Calculated properties

## wurtzite HgTe (P63mc), (11-20) surface, 4.6 Å film
GGA-PBEsol results
ionization potential: 5.2 eV
experimental value: HgTe (F-43m): ionisation energy 5.5 eV (photoelectric threshold)

## NbSiC2 (11-20) (P6_3mc, No. 186), thickness t = 6.4 Å
GGA-PBE results
γ_surf: 1.7 J/m²

## ZrHfN2 (110) (P4/mmm, No. 123), thickness t = 6.8 Å
GGA-PBE results
γ_surf: 1.4 J/m²

## CdTi (100) (P4/nmm, No. 129), thickness t = 8.6 Å
PW91 results
E_vac − E_F: 3.8 eV